Relaxed structures from a DFT study of Co on Zn's site in ZnS (F-43m)

They can include metastable forms and reference structures, such as a clean host or a free molecule. Learned potentials proposed many of the starting structures, and made any amorphous part.

A periodic cell (CoS128Zn127, charge -1, net moment 2 μB), relaxed in DD-r2SCAN (18.4% exact exchange):
256
Lattice="-10.7864 10.7864 10.7864 10.7864 -10.7864 10.7864 10.7864 10.7864 -10.7864" pbc="T T T"
S 9.382 9.382 -9.381
Zn 10.773 8.091 -8.09
Zn 8.09 10.774 -8.09
S 9.437 6.724 -6.724
S 6.724 9.437 -6.724
Zn 5.391 5.392 -5.391
Zn 10.787 5.387 -5.386
Zn 8.088 8.088 -5.398
Zn 5.386 10.787 -5.386
Zn 10.785 10.786 -5.412
S 4.045 4.046 -4.046
S 9.439 4.038 -4.038
S 14.833 4.044 -4.044
S 6.74 6.74 -4.042
S 12.138 6.741 -4.044
S 4.038 9.439 -4.038
S 9.438 9.439 -4.048
S 6.741 12.139 -4.044
S 4.044 14.833 -4.044
Zn 5.384 2.691 -2.691
Zn 10.788 2.692 -2.692
Zn 16.19 2.696 -2.696
Zn 2.69 5.385 -2.691
Zn 8.088 5.392 -2.696
Zn 13.486 5.394 -2.697
Zn 5.391 8.089 -2.696
Zn 10.786 8.091 -2.702
Zn 2.692 10.788 -2.692
Zn 8.09 10.787 -2.703
Zn 5.393 13.486 -2.697
Zn 2.695 16.191 -2.696
S 4.043 1.352 -1.352
S 1.351 4.044 -1.352
S 9.437 1.346 -1.346
S 14.835 1.347 -1.347
S 6.742 4.045 -1.349
S 12.136 4.044 -1.347
S 4.045 6.742 -1.349
S 9.439 6.742 -1.349
S 1.345 9.437 -1.346
S 6.742 9.44 -1.349
S 4.044 12.137 -1.347
S 1.347 14.836 -1.347
Zn 5.373 0.001 -0.001
Zn 10.787 -0.001 0.001
Zn 16.198 -0.001 0.001
Zn 2.668 2.668 0.022
Zn 8.084 2.695 0.002
Zn 13.489 2.695 0
Zn 0.001 5.374 -0.001
Zn 5.39 5.391 0.002
Zn 10.786 5.393 0
Zn 2.694 8.084 0.002
Zn 8.09 8.091 0
Zn -0.001 10.787 0.001
Zn 5.393 10.787 0
Zn 10.785 10.785 -0.001
Zn 2.694 13.49 0
Zn -0.001 16.199 0.001
S 4.037 -1.347 1.348
S 9.437 -1.348 1.348
S 14.834 -1.348 1.348
S 1.328 1.329 1.308
S 6.738 1.348 1.348
S 12.136 1.348 1.348
S 17.534 1.352 1.347
S -1.348 4.038 1.348
S 4.048 4.048 1.345
S 9.437 4.045 1.348
S 14.831 4.046 1.35
S 1.347 6.739 1.348
S 6.743 6.744 1.347
S 12.134 6.742 1.349
S -1.348 9.437 1.348
S 4.044 9.438 1.348
S 9.438 9.438 1.349
S 1.348 12.136 1.348
S 6.742 12.134 1.349
S -1.348 14.835 1.348
S 4.045 14.832 1.35
S 1.351 17.535 1.347
Zn 5.38 -2.687 2.688
Zn 10.787 -2.695 2.695
Zn 16.184 -2.698 2.698
Zn 2.661 0.037 2.655
Zn 8.084 0.001 2.695
Zn 13.489 0 2.696
Zn 0.036 2.662 2.655
Zn 5.383 2.697 2.695
Zn 10.786 2.697 2.696
Zn 16.19 2.692 2.689
Zn -2.688 5.38 2.688
Zn 2.697 5.384 2.695
Zn 8.089 5.395 2.699
Zn 13.484 5.393 2.698
Zn 0.001 8.084 2.695
Zn 5.394 8.089 2.699
Zn 10.787 8.092 2.702
Zn -2.696 10.787 2.696
Zn 2.697 10.787 2.696
Zn 8.091 10.788 2.702
Zn 0 13.489 2.696
Zn 5.393 13.485 2.698
Zn -2.698 16.185 2.698
Zn 2.691 16.191 2.689
S 4.045 -4.045 4.045
S 9.439 -4.042 4.043
S 14.828 -4.046 4.046
S 1.351 -1.346 4.039
S 6.74 -1.35 4.044
S 12.136 -1.346 4.044
S 4.043 1.346 4.043
S 9.437 1.348 4.044
S -1.347 1.352 4.039
S 14.831 1.352 4.045
S -4.045 4.046 4.045
S 1.345 4.044 4.043
S 6.741 4.045 4.044
S 12.132 4.046 4.045
S -1.35 6.741 4.044
S 4.044 6.741 4.044
S 9.436 6.743 4.046
S -4.043 9.439 4.043
S 1.347 9.438 4.044
S 6.742 9.437 4.046
S -1.347 12.136 4.044
S 4.046 12.133 4.045
S -4.046 14.829 4.046
S 1.352 14.831 4.045
Zn 5.392 -5.392 5.392
Zn 10.784 -5.395 5.395
Zn 2.691 -2.689 5.382
Zn 8.087 -2.697 5.392
Zn 13.482 -2.698 5.395
Zn 5.387 0.002 5.386
Zn 10.786 0.001 5.393
Zn -2.689 2.692 5.382
Zn 2.695 2.696 5.382
Zn 8.088 2.699 5.393
Zn 13.483 2.7 5.393
Zn -5.392 5.393 5.392
Zn 0.002 5.388 5.386
Zn 5.394 5.395 5.394
Zn 10.788 5.4 5.399
Zn -2.698 8.088 5.392
Zn 2.698 8.089 5.393
Zn 8.098 8.099 5.406
Zn -5.396 10.784 5.396
Zn 0 10.787 5.393
Zn 5.4 10.788 5.399
Zn -2.698 13.482 5.395
Zn 2.699 13.484 5.393
S 9.441 -6.737 6.737
S 6.742 -4.045 6.742
S 12.135 -4.044 6.741
S 4.045 -1.349 6.741
S 9.438 -1.349 6.742
S 1.347 1.347 6.737
S 6.741 1.346 6.74
S 12.133 1.351 6.742
S -1.35 4.046 6.741
S 4.044 4.044 6.74
S 9.436 4.046 6.741
S -4.045 6.742 6.742
S 1.346 6.742 6.74
S 6.741 6.742 6.741
S 12.131 6.744 6.742
S -6.738 9.442 6.737
S -1.349 9.439 6.742
S 4.045 9.437 6.741
S 9.438 9.439 6.748
S -4.045 12.135 6.741
S 1.35 12.134 6.742
S 6.743 12.132 6.742
Zn 10.765 -8.117 8.117
Zn 8.091 -5.403 8.089
Zn 5.393 -2.697 8.088
Zn 10.784 -2.702 8.092
Zn 2.694 0.001 8.083
Zn 8.09 0 8.089
Zn 0 2.695 8.083
Zn 5.393 2.698 8.087
Zn 10.787 2.703 8.092
Zn -2.698 5.393 8.088
Zn 2.697 5.394 8.087
Zn 8.097 5.405 8.095
Zn -5.403 8.092 8.089
Zn 0 8.09 8.089
Zn 5.404 8.098 8.095
Zn 10.823 8.131 8.124
Zn -8.118 10.765 8.117
Zn -2.703 10.785 8.092
Zn 2.703 10.787 8.092
Zn 8.131 10.823 8.124
S 6.743 -6.742 9.441
S 4.046 -4.045 9.44
S 9.438 -4.048 9.439
S 1.348 -1.348 9.437
S 6.742 -1.349 9.439
S -1.349 1.349 9.437
S 4.044 1.347 9.436
S 9.438 1.35 9.438
S -4.045 4.046 9.44
S 1.347 4.044 9.436
S 6.741 4.045 9.434
S -6.743 6.744 9.441
S -1.349 6.743 9.439
S 4.044 6.741 9.434
S 9.439 6.749 9.435
S -4.048 9.439 9.439
S 1.349 9.438 9.438
S 6.748 9.44 9.435
S 9.478 -9.456 9.456
S -9.457 9.478 9.456
Zn 8.131 -8.124 10.75
Zn 5.4 -5.398 10.784
Zn 2.697 -2.696 10.786
Zn 8.091 -2.702 10.785
Zn 5.393 0 10.786
Zn -2.697 2.697 10.786
Zn 2.692 2.692 10.785
Zn 8.09 2.703 10.786
Zn -5.399 5.4 10.784
Zn 0 5.393 10.786
Zn 5.386 5.387 10.786
Zn -8.125 8.131 10.75
Zn -2.703 8.092 10.785
Zn 2.702 8.091 10.786
Zn 8.091 8.091 10.8
Co 10.699 10.7 10.87
S 6.742 -4.046 12.136
S 4.044 -1.348 12.135
S 1.345 1.346 12.136
S 6.742 1.35 12.133
S -1.348 4.045 12.135
S 4.038 4.038 12.134
S -4.046 6.743 12.136
S 1.349 6.743 12.133
S 6.724 6.724 12.136
Zn 5.394 -2.698 13.484
Zn 2.694 -0.001 13.489
Zn -0.002 2.695 13.489
Zn 5.391 2.696 13.484
Zn -2.699 5.395 13.484
Zn 2.696 5.392 13.484
S 4.044 -4.044 14.831
S 1.347 -1.348 14.834
S -1.348 1.348 14.834
S 4.045 1.349 14.831
S -4.045 4.045 14.831
S 1.348 4.045 14.831
Zn 2.697 -2.695 16.189
Zn 0.001 0.001 16.199
Zn -2.695 2.697 16.189
Zn 2.691 2.691 16.188
S 1.351 1.352 17.529

A periodic cell (CoS128Zn127, net moment 3 μB), relaxed in r2SCAN:
256
Lattice="-10.7803 10.7803 10.7803 10.7803 -10.7803 10.7803 10.7803 10.7803 -10.7803" pbc="T T T"
S 9.452 9.452 -9.452
Zn 10.778 8.092 -8.092
Zn 8.091 10.779 -8.092
S 9.433 6.742 -6.742
S 6.741 9.434 -6.742
Zn 5.39 5.39 -5.39
Zn 10.78 5.392 -5.392
Zn 8.085 8.086 -5.391
Zn 5.392 10.78 -5.392
S 4.042 4.043 -4.042
S 9.432 4.044 -4.044
S 14.823 4.042 -4.042
S 6.738 6.738 -4.043
S 12.127 6.738 -4.043
S 4.044 9.433 -4.044
S 9.432 9.433 -4.042
S 6.737 12.128 -4.043
S 4.041 14.824 -4.042
Zn 5.389 2.695 -2.694
Zn 10.779 2.696 -2.696
Zn 16.171 2.694 -2.694
Zn 2.694 5.389 -2.694
Zn 8.084 5.39 -2.695
Zn 13.475 5.39 -2.695
Zn 5.39 8.085 -2.695
Zn 10.78 8.085 -2.695
Zn 2.695 10.78 -2.696
Zn 8.085 10.78 -2.695
Zn 5.389 13.476 -2.695
Zn 2.694 16.171 -2.694
S 4.041 1.347 -1.347
S 9.432 1.348 -1.348
S 14.822 1.347 -1.347
S 1.346 4.041 -1.347
S 6.737 4.042 -1.347
S 12.127 4.043 -1.348
S 4.042 6.737 -1.347
S 9.432 6.738 -1.347
S 1.347 9.433 -1.348
S 6.737 9.432 -1.347
S 4.042 12.128 -1.348
S 1.347 14.823 -1.347
Co -0.001 0 0
Zn 5.389 0 0
Zn 10.78 0 0
Zn 16.171 0 0
Zn 2.688 2.688 0.002
Zn 8.085 2.695 0
Zn 13.475 2.695 0
Zn -0.001 5.389 0
Zn 5.387 5.388 0
Zn 10.78 5.39 0
Zn 2.695 8.085 0
Zn 8.084 8.084 0.001
Zn -0.001 10.78 0
Zn 5.39 10.78 0
Zn 2.695 13.475 0
Zn -0.001 16.171 0
S 4.041 -1.347 1.347
S 9.432 -1.348 1.348
S 14.822 -1.347 1.348
S 1.327 1.328 1.328
S 6.737 1.347 1.348
S 12.127 1.348 1.348
S 17.518 1.347 1.347
S -1.348 4.041 1.347
S 4.038 4.038 1.347
S 9.432 4.043 1.348
S 14.823 4.042 1.348
S 1.347 6.738 1.348
S 6.736 6.736 1.348
S 12.127 6.738 1.348
S -1.349 9.433 1.348
S 4.042 9.433 1.348
S 9.432 9.432 1.348
S 1.347 12.128 1.348
S 6.737 12.128 1.348
S -1.348 14.823 1.348
S 4.042 14.823 1.348
S 1.346 17.519 1.347
Zn 5.388 -2.695 2.695
Zn 10.779 -2.696 2.696
Zn 16.171 -2.694 2.695
Zn 2.688 0.001 2.689
Zn 8.085 0 2.695
Zn 13.475 0 2.695
Zn 0.001 2.688 2.689
Zn 5.389 2.694 2.695
Zn 10.78 2.696 2.696
Zn 16.171 2.694 2.695
Zn -2.695 5.389 2.695
Zn 2.694 5.389 2.695
Zn 8.084 5.39 2.696
Zn 13.475 5.39 2.696
Zn -0.001 8.085 2.695
Zn 5.389 8.085 2.696
Zn 10.78 8.085 2.695
Zn -2.697 10.78 2.696
Zn 2.695 10.781 2.696
Zn 8.085 10.78 2.695
Zn -0.001 13.475 2.695
Zn 5.39 13.476 2.696
Zn -2.695 16.171 2.695
Zn 2.694 16.171 2.695
S 4.042 -4.043 4.043
S 9.432 -4.044 4.044
S 14.823 -4.042 4.042
S 1.346 -1.347 4.042
S 6.737 -1.348 4.043
S 12.127 -1.348 4.043
S -1.348 1.347 4.042
S 4.038 1.346 4.039
S 9.432 1.348 4.043
S 14.823 1.348 4.043
S -4.043 4.043 4.043
S 1.346 4.038 4.039
S 6.736 4.042 4.042
S 12.127 4.044 4.044
S -1.348 6.737 4.043
S 4.041 6.737 4.042
S 9.432 6.738 4.043
S -4.045 9.433 4.044
S 1.347 9.433 4.043
S 6.737 9.433 4.043
S -1.348 12.128 4.043
S 4.044 12.128 4.044
S -4.043 14.824 4.042
S 1.347 14.823 4.043
Zn 5.39 -5.39 5.391
Zn 10.78 -5.393 5.393
Zn 2.694 -2.695 5.389
Zn 8.084 -2.695 5.391
Zn 13.475 -2.695 5.39
Zn -0.001 0 5.39
Zn 5.387 0 5.388
Zn 10.78 0 5.39
Zn -2.695 2.695 5.389
Zn 2.694 2.694 5.389
Zn 8.084 2.695 5.39
Zn 13.475 2.695 5.391
Zn -5.391 5.39 5.391
Zn -0.001 5.388 5.388
Zn 5.389 5.39 5.39
Zn 10.78 5.393 5.393
Zn -2.696 8.085 5.391
Zn 2.695 8.085 5.39
Zn 8.085 8.086 5.391
Zn -5.393 10.78 5.393
Zn -0.001 10.78 5.39
Zn 5.392 10.78 5.393
Zn -2.696 13.476 5.39
Zn 2.695 13.476 5.391
S 9.433 -6.742 6.742
S 6.738 -4.044 6.739
S 12.127 -4.043 6.738
S 4.042 -1.348 6.738
S 9.432 -1.347 6.738
S 1.347 1.347 6.738
S 6.736 1.347 6.736
S 12.127 1.347 6.738
S -1.348 4.042 6.738
S 4.041 4.042 6.737
S 9.432 4.043 6.738
S -4.044 6.738 6.739
S 1.347 6.736 6.736
S 6.737 6.738 6.738
S 12.126 6.742 6.742
S -6.743 9.434 6.742
S -1.348 9.432 6.738
S 4.042 9.433 6.738
S 9.433 9.433 6.739
S -4.044 12.128 6.738
S 1.347 12.128 6.738
S 6.741 12.127 6.742
Zn 10.778 -8.092 8.092
Zn 8.085 -5.391 8.086
Zn 5.39 -2.695 8.085
Zn 10.78 -2.695 8.085
Zn 2.695 0 8.086
Zn 8.084 0 8.085
Zn -0.001 2.695 8.086
Zn 5.389 2.695 8.085
Zn 10.78 2.695 8.085
Zn -2.696 5.39 8.085
Zn 2.695 5.39 8.085
Zn 8.085 5.391 8.086
Zn -5.392 8.086 8.086
Zn 0 8.084 8.085
Zn 5.391 8.086 8.086
Zn 10.781 8.092 8.092
Zn -8.092 10.779 8.092
Zn -2.696 10.78 8.085
Zn 2.694 10.78 8.085
Zn 8.091 10.782 8.092
S 6.741 -6.742 9.434
S 4.044 -4.044 9.433
S 9.432 -4.042 9.433
S 1.347 -1.348 9.433
S 6.737 -1.347 9.433
S -1.349 1.348 9.433
S 4.042 1.348 9.433
S 9.432 1.347 9.433
S -4.045 4.044 9.433
S 1.347 4.043 9.433
S 6.737 4.043 9.433
S -6.743 6.742 9.434
S -1.348 6.738 9.433
S 4.042 6.738 9.433
S 9.433 6.739 9.434
S -4.043 9.433 9.433
S 1.347 9.432 9.433
S 6.738 9.433 9.434
S 9.451 -9.452 9.453
S -9.453 9.452 9.453
Zn 8.091 -8.092 10.779
Zn 5.392 -5.393 10.78
Zn 2.695 -2.696 10.78
Zn 8.085 -2.695 10.78
Zn -0.001 0 10.781
Zn 5.39 0 10.781
Zn -2.697 2.696 10.78
Zn 2.695 2.696 10.781
Zn 8.085 2.695 10.781
Zn -5.393 5.393 10.78
Zn -0.001 5.39 10.781
Zn 5.392 5.393 10.781
Zn -8.092 8.092 10.779
Zn -2.696 8.085 10.78
Zn 2.694 8.085 10.781
Zn 8.091 8.092 10.782
S 6.737 -4.043 12.128
S 4.042 -1.348 12.128
S 1.347 1.348 12.128
S 6.737 1.347 12.128
S -1.348 4.043 12.128
S 4.044 4.044 12.128
S -4.044 6.738 12.128
S 1.347 6.738 12.128
S 6.741 6.742 12.127
Zn 5.389 -2.695 13.476
Zn 2.695 0 13.476
Zn -0.001 2.695 13.476
Zn 5.39 2.695 13.476
Zn -2.696 5.39 13.476
Zn 2.695 5.39 13.476
S 4.041 -4.042 14.824
S 1.347 -1.347 14.823
S -1.348 1.347 14.823
S 4.042 1.348 14.824
S -4.043 4.042 14.824
S 1.347 4.042 14.824
Zn 2.694 -2.694 16.172
Zn -0.001 0 16.171
Zn -2.695 2.694 16.172
Zn 2.694 2.695 16.172
S 1.346 1.347 17.519

A periodic cell (CoS128Zn127, charge -1, net moment 2 μB), relaxed in r2SCAN:
256
Lattice="-10.7803 10.7803 10.7803 10.7803 -10.7803 10.7803 10.7803 10.7803 -10.7803" pbc="T T T"
Co 10.692 10.693 -10.692
S 9.385 9.385 -9.386
Zn 10.767 8.087 -8.087
Zn 8.087 10.768 -8.087
S 9.432 6.722 -6.722
S 6.722 9.432 -6.722
Zn 5.388 5.388 -5.388
Zn 10.78 5.384 -5.384
Zn 8.083 8.084 -5.395
Zn 5.384 10.781 -5.384
Zn 10.779 10.779 -5.409
S 4.043 4.043 -4.043
S 9.433 4.036 -4.036
S 14.825 4.042 -4.041
S 6.736 6.736 -4.04
S 12.131 6.738 -4.043
S 4.036 9.434 -4.036
S 9.433 9.433 -4.046
S 6.737 12.132 -4.043
S 4.041 14.826 -4.041
Zn 5.38 2.689 -2.688
Zn 10.781 2.691 -2.691
Zn 16.182 2.694 -2.694
Zn 2.688 5.381 -2.688
Zn 8.083 5.388 -2.694
Zn 13.478 5.391 -2.696
Zn 5.388 8.084 -2.694
Zn 10.78 8.086 -2.701
Zn 2.691 10.782 -2.691
Zn 8.086 10.781 -2.701
Zn 5.39 13.479 -2.696
Zn 2.694 16.182 -2.694
S 4.039 1.351 -1.35
S 1.35 4.04 -1.35
S 9.432 1.345 -1.345
S 14.827 1.347 -1.346
S 6.737 4.043 -1.348
S 12.13 4.042 -1.346
S 4.042 6.738 -1.348
S 9.434 6.739 -1.349
S 1.345 9.432 -1.345
S 6.738 9.434 -1.349
S 4.042 12.13 -1.347
S 1.346 14.828 -1.346
Zn 5.37 0.002 -0.001
Zn 10.781 -0.001 0.001
Zn 16.189 -0.001 0.001
Zn 2.665 2.665 0.024
Zn 8.079 2.694 0.002
Zn 13.481 2.694 -0.001
Zn 0.001 5.371 -0.001
Zn 5.387 5.387 0.003
Zn 10.78 5.39 0
Zn 2.693 8.08 0.002
Zn 8.086 8.086 0
Zn -0.001 10.781 0.001
Zn 5.39 10.781 0
Zn 2.693 13.482 -0.001
Zn -0.002 16.189 0.001
S 4.034 -1.346 1.346
S 9.432 -1.347 1.347
S 14.826 -1.347 1.347
S 1.312 1.313 1.288
S 6.734 1.347 1.347
S 12.129 1.348 1.348
S 17.526 1.35 1.345
S -1.346 4.034 1.346
S 4.045 4.045 1.345
S 9.432 4.043 1.347
S 14.824 4.043 1.348
S 1.346 6.735 1.347
S 6.739 6.74 1.347
S 12.127 6.739 1.348
S -1.348 9.432 1.347
S 4.042 9.432 1.347
S 9.433 9.433 1.348
S 1.348 12.129 1.348
S 6.738 12.128 1.348
S -1.348 14.826 1.347
S 4.043 14.824 1.348
S 1.35 17.526 1.345
Zn 2.655 0.038 2.649
Zn 0.037 2.656 2.649
Zn 5.376 -2.685 2.685
Zn 10.78 -2.694 2.694
Zn 16.175 -2.697 2.697
Zn 8.079 0.002 2.693
Zn 13.481 0 2.694
Zn 5.38 2.696 2.693
Zn 10.781 2.696 2.696
Zn 16.182 2.69 2.687
Zn -2.686 5.377 2.685
Zn 2.695 5.381 2.693
Zn 8.085 5.392 2.698
Zn 13.477 5.39 2.696
Zn 0.001 8.08 2.693
Zn 5.392 8.085 2.698
Zn 10.781 8.087 2.701
Zn -2.695 10.781 2.694
Zn 2.696 10.781 2.696
Zn 8.087 10.782 2.701
Zn 0 13.481 2.694
Zn 5.389 13.478 2.696
Zn -2.697 16.175 2.697
Zn 2.689 16.182 2.687
S 4.043 -4.042 4.042
S 9.433 -4.04 4.041
S 14.82 -4.044 4.044
S 1.35 -1.345 4.035
S 6.736 -1.348 4.041
S 12.129 -1.346 4.042
S 4.037 1.344 4.036
S 9.432 1.348 4.042
S -1.345 1.35 4.035
S 14.823 1.352 4.043
S -4.043 4.043 4.042
S 1.344 4.038 4.036
S 6.737 4.042 4.042
S 12.125 4.046 4.044
S -1.349 6.736 4.041
S 4.042 6.738 4.042
S 9.431 6.739 4.044
S -4.041 9.434 4.041
S 1.347 9.432 4.042
S 6.739 9.432 4.044
S -1.346 12.129 4.042
S 4.045 12.126 4.044
S -4.044 14.82 4.044
S 1.351 14.823 4.043
Zn 5.389 -5.388 5.389
Zn 10.777 -5.393 5.393
Zn 2.689 -2.686 5.378
Zn 8.082 -2.695 5.388
Zn 13.474 -2.697 5.392
Zn 5.382 0.003 5.381
Zn 10.78 0.001 5.39
Zn -2.687 2.69 5.378
Zn 2.694 2.694 5.379
Zn 8.084 2.698 5.391
Zn 13.476 2.698 5.39
Zn -5.389 5.39 5.389
Zn 0.003 5.383 5.381
Zn 5.391 5.392 5.391
Zn 10.783 5.399 5.398
Zn -2.696 8.083 5.388
Zn 2.697 8.085 5.391
Zn 8.095 8.095 5.404
Zn -5.394 10.777 5.393
Zn 0 10.781 5.39
Zn 5.399 10.783 5.398
Zn -2.697 13.474 5.392
Zn 2.698 13.477 5.39
S 9.435 -6.735 6.736
S 6.738 -4.043 6.738
S 12.128 -4.042 6.738
S 4.043 -1.348 6.736
S 9.433 -1.348 6.738
S 1.346 1.347 6.733
S 6.736 1.346 6.735
S 12.126 1.35 6.738
S -1.349 4.043 6.736
S 4.041 4.042 6.735
S 9.432 4.044 6.737
S -4.043 6.739 6.738
S 1.345 6.737 6.735
S 6.738 6.738 6.737
S 12.124 6.744 6.743
S -6.736 9.436 6.736
S -1.348 9.433 6.738
S 4.043 9.432 6.737
S 9.434 9.434 6.746
S -4.043 12.128 6.738
S 1.349 12.127 6.738
S 6.744 12.125 6.743
Zn 10.756 -8.115 8.115
Zn 8.086 -5.399 8.085
Zn 5.389 -2.695 8.083
Zn 10.778 -2.7 8.087
Zn 2.693 0.001 8.079
Zn 8.084 0.001 8.084
Zn 0 2.694 8.079
Zn 5.39 2.696 8.082
Zn 10.781 2.702 8.087
Zn -2.696 5.39 8.083
Zn 2.696 5.391 8.082
Zn 8.093 5.402 8.091
Zn -5.4 8.087 8.085
Zn 0 8.085 8.084
Zn 5.402 8.094 8.091
Zn 10.817 8.132 8.125
Zn -8.116 10.757 8.115
Zn -2.701 10.779 8.087
Zn 2.701 10.781 8.087
Zn 8.131 10.818 8.125
S 6.744 -6.742 9.436
S 4.045 -4.043 9.435
S 9.433 -4.046 9.434
S 1.348 -1.348 9.432
S 6.738 -1.348 9.433
S -1.348 1.348 9.432
S 4.042 1.347 9.431
S 9.432 1.349 9.432
S -4.044 4.046 9.435
S 1.346 4.042 9.431
S 6.737 4.043 9.429
S -6.743 6.744 9.436
S -1.348 6.739 9.433
S 4.042 6.738 9.429
S 9.435 6.746 9.43
S -4.046 9.434 9.434
S 1.348 9.433 9.432
S 6.745 9.435 9.43
S 9.492 -9.468 9.468
S -9.469 9.492 9.468
Zn 8.131 -8.124 10.743
Zn -8.125 8.132 10.743
Zn 5.399 -5.397 10.777
Zn 2.696 -2.695 10.78
Zn 8.087 -2.7 10.779
Zn -0.001 -0.001 10.779
Zn 5.39 0 10.78
Zn -2.696 2.696 10.78
Zn 2.691 2.691 10.779
Zn 8.086 2.701 10.78
Zn -5.398 5.399 10.777
Zn 0 5.39 10.78
Zn 5.384 5.384 10.78
Zn -2.701 8.087 10.779
Zn 2.701 8.086 10.78
Zn 8.087 8.087 10.793
S 6.739 -4.044 12.129
S 4.042 -1.347 12.128
S 1.345 1.345 12.129
S 6.738 1.349 12.126
S -1.348 4.043 12.128
S 4.036 4.036 12.127
S -4.045 6.739 12.129
S 1.348 6.739 12.126
S 6.722 6.722 12.129
Zn 5.392 -2.697 13.476
Zn 2.693 -0.002 13.481
Zn -0.002 2.694 13.481
Zn 5.388 2.694 13.477
Zn -2.698 5.392 13.476
Zn 2.694 5.388 13.477
S 4.042 -4.042 14.823
S 1.346 -1.347 14.826
S -1.347 1.347 14.826
S 4.042 1.348 14.823
S -4.042 4.042 14.823
S 1.347 4.043 14.823
Zn 2.695 -2.693 16.18
Zn 0.001 0.002 16.19
Zn -2.694 2.696 16.18
Zn 2.688 2.689 16.18
S 1.35 1.351 17.521
